Simulation summary

When a-Si-H (21 at.% H, balance Si, mass density 2.302 g cm⁻³) is calculated with r2SCAN+rVV10 (remark: a learned potential made the glass; this method failed its lab check; its conductivities tend to be low), the Allen–Feldman thermal conductivity κAF at 300 K is 0.640 W/(m·K) and the thermal diffusivity coefficient at 300 K is 0.355 mm²/s.

When a-Ta0.58Bi0.34Ti0.08O2.12 is calculated with r2SCAN+rVV10 (remark: a learned potential made the glass; this method failed its lab check; its conductivities tend to be low), the Allen–Feldman thermal conductivity κAF at 300 K is 0.593 W/(m·K) and the thermal diffusivity coefficient at 300 K is 0.275 mm²/s.

We ran r2SCAN+rVV10 on a-Ge–P–Se–S (30 at.% Ge, 10 at.% P, 20 at.% Se and 40 at.% S) (remark: a learned potential made the glass; this method failed its lab check; its conductivities tend to be low) and found that its Allen–Feldman thermal conductivity κAF at 300 K is 0.198 W/(m·K) and its thermal diffusivity coefficient at 300 K is 0.143 mm²/s.

When a-Si–C (34 at.% Si and 66 at.% C, mass density 2.610 g cm⁻³) is calculated with r2SCAN+rVV10 (remark: a learned potential made the glass; this method failed its lab check; its conductivities tend to be low), the Allen–Feldman thermal conductivity κAF at 300 K is 1.14 W/(m·K) and the thermal diffusivity coefficient at 300 K is 0.578 mm²/s.

When a-Zn0.76Hf0.24O1.24 is calculated with r2SCAN+rVV10 (remark: a learned potential made the glass; this method failed its lab check; its conductivities tend to be low), the Allen–Feldman thermal conductivity κAF at 300 K is 0.741 W/(m·K) and the thermal diffusivity coefficient at 300 K is 0.280 mm²/s.

We ran r2SCAN+rVV10 on a-Sn0.8Ga0.2O1.9 (remark: a learned potential made the glass; this method failed its lab check; its conductivities tend to be low) and found that its Allen–Feldman thermal conductivity κAF at 300 K is 0.850 W/(m·K) and its thermal diffusivity coefficient at 300 K is 0.342 mm²/s.

When a-Al0.6La0.24Ca0.16O1.42 is calculated with r2SCAN+rVV10 (remark: a learned potential made the glass; this method failed its lab check; its conductivities tend to be low), the Allen–Feldman thermal conductivity κAF at 300 K is 0.885 W/(m·K) and the thermal diffusivity coefficient at 300 K is 0.407 mm²/s.

When a-Al0.79Hf0.16Ta0.05O1.63 is calculated with r2SCAN+rVV10 (remark: a learned potential made the glass; this method failed its lab check; its conductivities tend to be low), the Allen–Feldman thermal conductivity κAF at 300 K is 1.15 W/(m·K) and the thermal diffusivity coefficient at 300 K is 0.452 mm²/s.

When a-In0.2Ge0.24Te0.56 is calculated with r2SCAN+rVV10 (remark: a learned potential made the glass; this method failed its lab check; its conductivities tend to be low), the Allen–Feldman thermal conductivity κAF at 300 K is 0.155 W/(m·K) and the thermal diffusivity coefficient at 300 K is 0.124 mm²/s.

When amorphous hafnium silicon oxynitride (Si/(Hf+Si) = 0.32, N/(N+O) = 0.22) is calculated with r2SCAN+rVV10 (remark: a learned potential made the glass; this method failed its lab check; its conductivities tend to be low), the Allen–Feldman thermal conductivity κAF at 300 K is 0.681 W/(m·K) and the thermal diffusivity coefficient at 300 K is 0.294 mm²/s.

We ran r2SCAN+rVV10 on a-Hf0.35Lu0.34Zr0.31O1.83 (remark: a learned potential made the glass; this method failed its lab check; its conductivities tend to be low) and found that its Allen–Feldman thermal conductivity κAF at 300 K is 0.812 W/(m·K) and its thermal diffusivity coefficient at 300 K is 0.327 mm²/s.

We ran r2SCAN+rVV10 on a-Ge0.48Se0.05S0.47 (remark: a learned potential made the glass; this method failed its lab check; its conductivities tend to be low) and found that its Allen–Feldman thermal conductivity κAF at 300 K is 0.246 W/(m·K) and its thermal diffusivity coefficient at 300 K is 0.156 mm²/s.

When amorphous aluminum lanthanum oxynitride (La/(Al+La) = 0.42, N/(N+O) = 0.47) is calculated with r2SCAN+rVV10 (remark: a learned potential made the glass; this method failed its lab check; its conductivities tend to be low), the Allen–Feldman thermal conductivity κAF at 300 K is 0.783 W/(m·K) and the thermal diffusivity coefficient at 300 K is 0.373 mm²/s.

When amorphous silicon barium aluminum oxynitride (Ba/(Si+Ba+Al) = 0.33, Al/(Si+Ba+Al) = 0.1, N/(N+O) = 0.16) is calculated with r2SCAN+rVV10 (remark: a learned potential made the glass; this method failed its lab check; its conductivities tend to be low), the Allen–Feldman thermal conductivity κAF at 300 K is 0.565 W/(m·K) and the thermal diffusivity coefficient at 300 K is 0.318 mm²/s.

When a-Ta0.71Si0.24Ga0.05O2.33 is calculated with r2SCAN+rVV10 (remark: a learned potential made the glass; this method failed its lab check; its conductivities tend to be low), the Allen–Feldman thermal conductivity κAF at 300 K is 0.606 W/(m·K) and the thermal diffusivity coefficient at 300 K is 0.299 mm²/s.

When a-Al0.82Sr0.13Zr0.05O1.46 is calculated with r2SCAN+rVV10 (remark: a learned potential made the glass; this method failed its lab check; its conductivities tend to be low), the Allen–Feldman thermal conductivity κAF at 300 K is 1.18 W/(m·K) and the thermal diffusivity coefficient at 300 K is 0.504 mm²/s.

We ran r2SCAN+rVV10 on a-In0.5Ga0.35Zn0.09Al0.06O1.455 (remark: a learned potential made the glass; this method failed its lab check; its conductivities tend to be low) and found that its Allen–Feldman thermal conductivity κAF at 300 K is 0.745 W/(m·K) and its thermal diffusivity coefficient at 300 K is 0.302 mm²/s.

We ran r2SCAN+rVV10 on a-Te–Se (50 at.% Te and 50 at.% Se) (remark: a learned potential made the glass; this method failed its lab check; its conductivities tend to be low) and found that its Allen–Feldman thermal conductivity κAF at 300 K is 0.142 W/(m·K) and its thermal diffusivity coefficient at 300 K is 0.118 mm²/s.

When amorphous Al60Si40 oxynitride with 8% N is calculated with r2SCAN+rVV10 (remark: a learned potential made the glass; this method failed its lab check; its conductivities tend to be low), the Allen–Feldman thermal conductivity κAF at 300 K is 1.19 W/(m·K) and the thermal diffusivity coefficient at 300 K is 0.546 mm²/s.

When amorphous C58H23Si13N6 at 2.253 g/cm³ is calculated with r2SCAN+rVV10 (remark: a learned potential made the glass; this method failed its lab check; its conductivities tend to be low), the Allen–Feldman thermal conductivity κAF at 300 K is 1.13 W/(m·K) and the thermal diffusivity coefficient at 300 K is 0.604 mm²/s.

We ran r2SCAN+rVV10 on a-In0.67Zn0.33O1.34 (remark: a learned potential made the glass; this method failed its lab check; its conductivities tend to be low) and found that its Allen–Feldman thermal conductivity κAF at 300 K is 0.771 W/(m·K) and its thermal diffusivity coefficient at 300 K is 0.304 mm²/s.

When a-Hf0.35La0.25Y0.25Ti0.15O1.75 is calculated with r2SCAN+rVV10 (remark: a learned potential made the glass; this method failed its lab check; its conductivities tend to be low), the Allen–Feldman thermal conductivity κAF at 300 K is 0.813 W/(m·K) and the thermal diffusivity coefficient at 300 K is 0.341 mm²/s.

When a-Ge0.16Te0.34Se0.5 is calculated with r2SCAN+rVV10 (remark: a learned potential made the glass; this method failed its lab check; its conductivities tend to be low), the Allen–Feldman thermal conductivity κAF at 300 K is 0.129 W/(m·K) and the thermal diffusivity coefficient at 300 K is 0.106 mm²/s.

When amorphous silicon calcium oxynitride (Ca/(Si+Ca) = 0.23, N/(N+O) = 0.18) is calculated with r2SCAN+rVV10 (remark: a learned potential made the glass; this method failed its lab check; its conductivities tend to be low), the Allen–Feldman thermal conductivity κAF at 300 K is 0.876 W/(m·K) and the thermal diffusivity coefficient at 300 K is 0.460 mm²/s.